DFT results

1. trigonal Hf3Sc2KB8O2 (P-3m1, trigonal): r²SCAN formation enthalpy -1.46 eV atom⁻¹
2. tetragonal Be3HgTe4 (P-4m2, tetragonal): r²SCAN+rVV10 formation enthalpy -0.35 eV atom⁻¹